DFT results

formula & system & method & remark & enthalpy of sublimation at 298 K [kJ/mol] \\
\hline
sublimation Ga2(C3H7S)6(s) → Ga2(C3H7S)6(g) (C3H7S has SMILES CC(C)[S-]) & molecular crystal in P$\bar{1}$, 1 formula unit in the primitive cell, hypothetical structure modelled on the Al analogue, disorder replaced by one ordered configuration & r2SCAN-D4//rev-vdW-DF2 & the same calculation in rev-vdW-DF2 missed its lab check on differences between like compounds & 140.0 \\